First-principles data

CoNiSi4 in R-3m, rhombohedral, (11-20) slab, 3.8 Å film / LDA / DOS near EF (about ±0.2 eV): 0.511 states/eV per atom
PbMgSe2 in R-3m, rhombohedral, (11-20) slab, 6.1 Å film / WC (remark: doubtful: it includes the strain energy of another functional's geometry) / specific surface energy: 0.75 J/m^2
Cd4S3Se in P3m1, trigonal, As substituting for S (site 3 of 3), 1 in 12 / AM05 (remark: doubtful: the moment doesn't fit the electron count, so bands are partly filled on this k-mesh) / total spin moment ms of the cell: 0.555 μB / maximum atom-resolved spin moment: 0.223 μB
NaLiNb2Br12 in Pc, monoclinic / MACE-MPA-0+D3(BJ) (machine-learned potential) (remark: without LO-TO splitting) / top zone-centre optical mode: 280 cm^-1